DFT results

| Formula | Space group | Method | Result |
|---|---|---|---|
| orthorhombic Ni13Zn3 intermetallic | Amm2, no. 38 | r2SCAN | ħω_p 4.86 eV; Fermi velocity v_F (rms) 3.04 ×10⁵ m/s; λ × ρ_0 10.0 ×10⁻¹⁶ Ω m²; smallest intraband plasma frequency 4.60 eV; ω_p,max 5.20 eV; ρλ product along the best axis 9.28 ×10⁻¹⁶ Ω m² |
| monoclinic copper zinc cobalt fluoride CuZnCoF6 | C2/c, no. 15 | r²SCAN+U | average QTAIM atomic volume of Cu 9.2 Å3; average QTAIM atomic volume of Zn 8.6 Å3; average QTAIM atomic volume of Co 9.1 Å3; average QTAIM atomic volume of F 12.6 Å3 |
| RaTe2O6 | Cmcm | HSE06 | computed band-gap energy 3.31 eV |
| tetragonal strontium copper bismuth antimonide Sr2Cu4BiSb3 | P-4m2, no. 115 | r2SCAN | average interband contribution to Im(ε) in the 800–2500 nm range 12 |